## reduced-density amorphous InGaZnO4 (ρ = 5.53 g cm⁻³), H atom (neighbours In at 1.91 Å (which has 5 O), In at 2.02 Å (5 O), Zn at 2.18 Å (4 O); nearest O at 2.42 and 2.54 Å) at interstitial H (charge -1; as H on metal; nearest metals In at 1.9 Å, In at 2.0 Å, Zn at 2.2 Å, Ga at 3.2 Å and Zn at 3.3 Å)
HSE06 on r²SCAN geometries results
remark: such values missed their lab check, which had only other elements; a learned potential made the glass; usually not the lowest form at this charge; the sign means little, as η is near 1
quadrupole coupling C_Q of ²H: 0.033 MHz
field-gradient asymmetry η: 0.90